Crystal, Symmetry, Case, Theory, Remark, Result, expt.
WCo₂Ge₂, "Fmmm, No. 69", -, r2SCAN+rVV10, -, electronic density of states near the Fermi level (within about 0.4 eV) 0.734 states/eV per atom, -
(101)-oriented Zn₄Rh₅Si surface, "P4/mmm, No. 123", 11.6 Å film, optB86b-vdW, doubtful: it includes the strain energy of another functional's geometry, surface energy σ 2.3 J m⁻², -
In4PSb3, R3m, -, SG4, doubtful: it includes the strain energy of another functional's geometry, formation energy 0.0 eV per atom, -
MnCuSrSe₃, "P2₁/m, No. 11", -, PBEsol+DMFT, -, largest persistent d-electron local moment in the paramagnet 4.208 μB; maximum short-time (τ = 0) d-shell moment 4.289 μB, -
La12Y3Sc, P4/mmm, "neutral Sc-on-Y antisite (site 1 of 2), 32-atom cell", r²SCAN, -, electronic density of states near the Fermi level (within about 0.4 eV) 1.435 states/eV per atom, -
WNi3Zn2, P4/mmm, "(110) surface, 7.5 Å film", HSE, -, theoretical band gap 0.0 eV, -
Zn₈Au₃La₃, "P1̄, No. 2", -, r²SCAN, -, electronic density of states near the Fermi level (within about 0.4 eV) 0.487 states/eV per atom, -
(100)-oriented InAgRbCl₆ surface, "C2, No. 5", 3.5 Å film, HSE, -, electronic density of states near the Fermi level (within about 0.2 eV) 0.324 states/eV per atom, -
SnGe3, R3m, -, optB86b-vdW, -, theoretical band gap 0.0 eV, -
chalcopyrite AgGaS2, I-42d, -, HISS, -, theoretical widest gap in the density of states around E_F 2.891 eV; theoretical gap between the highest occupied and lowest unoccupied levels 2.891 eV, band gap = 2.76 eV (298 K)
W₂TaHfSi₂, "Fmm2, No. 42", "neutral antisite Ta on the W sublattice, 36-atom cell", mBEEF, -, electronic density of states near the Fermi level (within about 0.4 eV) 0.642 states/eV per atom, -
In₇Pd₂Ca, "I4/mmm, No. 139", -, PET-OMat-S (machine-learned potential), -, formation energy -0.4 eV per atom, -
BiAuMgTe₃, "P2₁/m, No. 11", "Mg-site Cd, 1 in 4", MS0, -, electronic density of states near the Fermi level (within about 0.4 eV) 0.226 states/eV per atom, -
PdLa₄PS₂, "P2/m, No. 10", -, PET-OMAD-S (machine-learned potential), -, formation energy -1.6 eV per atom, -
(010)-oriented BaSi₂ surface, "C2/m, No. 12", 10.4 Å film, GGA-PBEsol, -, electronic density of states near the Fermi level (within about 0.2 eV) 0.352 states/eV per atom, -
(100)-oriented Ni₃Co₄ surface, "Immm, No. 71", 6.1 Å film, GGA-PBEsol, -, surface energy σ 2.8 J m⁻², -
(010)-oriented NiNaO₂ surface, "Pmmn, No. 59", 11.3 Å film, BEEF-vdW, -, vacuum work function 4.3 eV, -
A15 AuV₃, -, "Au-site Ge, 1 in 8", r²SCAN, -, electronic density of states near the Fermi level (within about 0.4 eV) 1.210 states/eV per atom, -
ordered Hf₀.₅Zr₀.₅NbS₄, "C2/m, No. 12", -, r2SCAN+D3(BJ), -, electronic density of states near the Fermi level (within about 0.4 eV) 0.352 states/eV per atom, -
Zr₃C₂S, "P6₃/mmc, No. 194", "neutral Zr monovacancy (3-fold site), 48-atom cell, from the pure elements", HSE, doubtful: it includes the strain energy of another functional's geometry, formation enthalpy 5.1 eV, -
AlGaIrCa, "R3m, No. 160", -, GGA-PBEsol, -, electronic density of states near the Fermi level (within about 0.2 eV) 0.398 states/eV per atom; average electron speed at the Fermi level 5.329 10⁵ m/s; G_VRH 38.52 GPa; Young's modulus (Voigt–Reuss–Hill average) 98.79 GPa; elastic stiffness coefficient c11 183.6 GPa; elastic stiffness coefficient c12 82.52 GPa, -
Bi₂Cs₃Cl₉, "P321, No. 150", -, GGA-PBEsol, -, lattice parameter a 7.616 Å; unit-cell parameter c 9.414 Å, -
Zr₇HfC₄N, "R3m, No. 160", -, HSE, -, atomic volume 16 A^3/atom, -
Ta₇Ge, "Fmmm, No. 69", -, GGA-PBEsol, -, electronic density of states near the Fermi level (within about 0.4 eV) 0.948 states/eV per atom, -